Computed values

* cubic Zn₆Fe in Fm3̄m: PBEsol C44 75.13 GPa, MAE per atom (> 0 for easy axis) 0.000 meV/atom, uniaxial magnetocrystalline anisotropy constant Ku (positive for easy axis) 0.000 MJ/m³, orbital magnetic moment μL of the most magnetic species 0.032 Bohr magnetons, VRH Poisson's ratio 0.292, vL (polycrystal) 4.868 km/s
* monoclinic La₈Sb₃As₂S₃ in C2/m, +0.5% [001] uniaxial strain: HSEsol+SOC calculated energy band gap 0.0 eV
* tetragonal GaNa₃I₄ in I4/mmm: r²SCAN hole effective mass (harmonic mean over directions) 0.337 m₀
* monoclinic Pb₄SbBr₅ in C2/m, keeping the Ba₄SbBr₅ lattice: r²SCAN conduction-band effective mass 0.50 m₀
* tetragonal LiNi₅P in P4/mmm, +3% [110] uniaxial strain: PBEsol volume per atom 11 Å^3/atom
* triclinic CsIBr₆ in P1̄, relaxed from P1: DD-r2SCANH calculated minimum direct band gap 3.552 eV
* RuNi3Rh3Al in R3m, on the lattice of RuNi3Cu3Al: r²SCAN average DOS within approximately ±0.2 eV of the Fermi level 1.120 states/eV per atom
* orthorhombic Np₂KS₆ in Immm: LDA average DOS within approximately ±0.2 eV of the Fermi level 1.534 states/eV per atom, electron spin polarization in an energy window around EF 99.88 %, largest local spin magnetic moment μ_spin 3.145 Bohr magnetons